First-principles data

oxygen-vacancy–hydrogen complex near the interface of m-HfO2(001) grown on a-SiO2, within monoclinic HfO2, 0.8 Å away from interface no. 2 by HISS (remark: one site in one model; shallow levels aren't counted; the passivant doesn't stay bonded at the defect; includes a wider rearrangement of the stack; its depth differs with its charge) => equilibrium defect charge state for E_F at the monoclinic HfO2 VBM 3 e, most stable charge state with the Fermi level at the conduction-band minimum of monoclinic HfO2 -1 e